Computed values

| Crystal | Symmetry | System | Theory | Net spin moment of the cell [μB] | Largest spin moment on one atom [μB] |
|---|---|---|---|---|---|
| BiLuO6Sr2 | C2/m, #12 | Cd on the Lu site (Cd_{Lu}), 1 of 4 replaced | r2SCAN+rVV10 | 0.978 | 0.111 |